Calculated properties

CCSD(T)//ωB97X-D3(BJ) predicts that the reaction LaO(OH)(g) + e⁻ → La(OH)⁺(g) + O(g) + 2e⁻ (remark: not checked against measurements) has a thermodynamic threshold energy at 0 K of 12.67 eV.

PBE0-D3(BJ)/SMD//B3LYP-D4 gives the aqueous cleavage of the Si-H bond of SiH2(GeH3)-H (a cluster model of SiGe) by water (3 further explicit waters, in pure water, direct path with no adduct) (remark: this method missed its lab check) a maximum Gibbs energy rise from the reactants or any minimum to a later transition state at 25 °C of 120.0 kJ mol⁻¹ and a log10 of the reaction rate per bond in 1/s from the Eyring equation for pure water at 25 °C of -8.2.

DFT (LDA) gives the P21/c monoclinic phase of Hf0.5Zr0.5O2 with Ba dopants at 6.25% of cation sites and charge-neutralizing O vacancies at 3.12% of sites (clamped to the polar phase's (111) plane at +2% biaxial strain, in its own lowest orientation, one quasi-random Hf15Zr15Ba2O62 cell) (remark: not checked against measurements) a tr(ε^S)/3 (static, relative) of 19.7, a static permittivity normal to the film at fixed strain, with its long axis at about 55° to the film's normal, its twofold axis at about 55° to the film's normal and the normal within its obtuse angle of 20.5, a mean high-frequency relative permittivity of 5.24, an ε_min^S (static, smallest principal value) of 16.8, an intermediate principal value of the clamped static dielectric tensor of 20.9 and a maximum principal value of the clamped static dielectric tensor (constant strain) of 21.4.

HSE06 on r2SCAN geometries predicts that an In atom (neighbours O at 2.04, 2.07, 2.14, 2.16 and 2.30 Å; nearest metal Ga at 2.99 Å; 3.68 Å from the defect) at an O vacancy holding one H (charge 0; as H on metal; the missing O was bonded to 2 In and 1 Ga; nearest metals Ga at 1.7 Å, In at 2.7 Å, Zn at 3.3 Å, Ga at 3.3 Å and In at 3.4 Å) in InGaZnO4 in a low-density amorphous state at 4.75 g/cm³ (remark: a learned potential made the glass) has a s-orbital spin population in the atom's PAW sphere of 0.002 electrons, a spin-up minus spin-down p occupancy of the atom's PAW sphere of 0.001 electrons and an on-site d spin population (PAW sphere) of 0.000 electrons.